Simulation summary

NiPtSi<sub>2</sub> (Pmn2<sub>1</sub>), (1 0 0)-oriented surface, thickness t = 5.3 Å
functional: RPBE
density of states N(E) averaged over approximately E<sub>F</sub> ± 0.2 eV: 0.471 states/eV per atom

TaNbAsP (Imm2), (100) surface, 6.7 Å film
functional: revPBE
density of states N(E) averaged over approximately E<sub>F</sub> ± 0.2 eV: 0.521 states/eV per atom

MoHfSi (Pnma), (0 0 1)-oriented surface, thickness t = 16.3 Å
functional: GGA-PBE
density of states N(E) averaged over approximately E<sub>F</sub> ± 0.2 eV: 0.512 states/eV per atom

bcc Fe (Im-3m)
functional: r2SCAN meta-GGA
density of states N(E) averaged over approximately E<sub>F</sub> ± 0.2 eV: 0.736 states/eV per atom
⟨v<sub>F</sub>⟩: 4.522 10⁵ m/s
spin polarization near the Fermi level: -66.50 %
max. atomic spin moment m<sub>s</sub>: 2.812 Bohr magnetons
measured: ordered moment 2.2 μB (bcc, for Fe, 0 K, neutron diffraction)

AlMn<sub>2</sub>Sb (P2<sub>1</sub>)
functional: revPBE
density of states N(E) averaged over approximately E<sub>F</sub> ± 0.2 eV: 0.552 states/eV per atom
spin polarization near the Fermi level: -30.49 %
max. atomic spin moment m<sub>s</sub>: 2.503 Bohr magnetons

GeSi3C3Sn (R3m)
functional: DFT-LDA
density of states N(E) averaged over approximately E<sub>F</sub> ± 0.2 eV: 0.130 states/eV per atom

B11 AgZr (P4/nmm), (1 0 0)-oriented surface, thickness t = 5.2 Å
functional: DFT-LDA
density of states N(E) averaged over approximately E<sub>F</sub> ± 0.2 eV: 0.929 states/eV per atom

Ta2AsP (Imm2), (010) surface, 5.1 Å film
functional: GGA-PBE
density of states N(E) averaged over approximately E<sub>F</sub> ± 0.2 eV: 0.892 states/eV per atom

ZrN (P6<sub>3</sub>/mmc), (10-10)-oriented surface, thickness t = 5.5 Å
functional: rev-vdW-DF2
density of states N(E) averaged over approximately E<sub>F</sub> ± 0.2 eV: 0.401 states/eV per atom

α-TiBr<sub>3</sub>
functional: PBE+D3(BJ)
density of states N(E) averaged over approximately E<sub>F</sub> ± 0.2 eV: 0.717 states/eV per atom
spin polarization near the Fermi level: 99.99 %
max. atomic spin moment m<sub>s</sub>: 0.852 Bohr magnetons

1T-TiSe<sub>2</sub> (P-3m1), two-dimensional structure, 2 ML
functional: rev-vdW-DF2
density of states N(E) averaged over approximately E<sub>F</sub> ± 0.2 eV: 0.309 states/eV per atom

BaIn4 (I4/mmm), (100) surface, 9.9 Å film
functional: GGA-PBE
density of states N(E) averaged over approximately E<sub>F</sub> ± 0.2 eV: 0.493 states/eV per atom